{"formula": "AlGaS3", "sg": "Cmc2_1", "case": "2D sheet, thickness 1 layer", "xc": "HSE06+D3", "calculated minimum direct energy gap [eV]": 4.081, "directionally averaged hole effective mass (harmonic mean) [m0]": 0.547}
{"formula": "Zn3Hf2", "case": "(001)-oriented film, thickness ≈ 8 Å, Hg substituted for the outermost Zn", "xc": "DFT-PBEsol", "WF [eV]": 4.7}